Computed values

compound; case; method; remark; result
F occupying the oxygen site in amorphous 2:2:1 In-Ga-Zn oxide; relative to half a molecule each of F2 and O2, electron chemical potential at the CBM, O site with original nearest neighbours Zn at 1.98, 1.99 Å and In at 2.13, 2.33 Å; HSE06 (relaxed in HSE06); "a learned potential made the glass; not checked against measurements; one site in one model; includes a lasting rearrangement of the glass"; E_form, charge state +1 -0.83 eV
interstitial H in amorphous In2O3 (in cells of 150 atoms); 150-atom sample no. 4, Fermi level at the conduction band minimum, against ½H2; HISS; "a learned potential made the glass; not checked against measurements"; "defect formation energy at the lowest-energy site, q = +1 -1.53 eV; E_form at the most stable site (q = -1, hydride only for q = -1) 0.93 eV"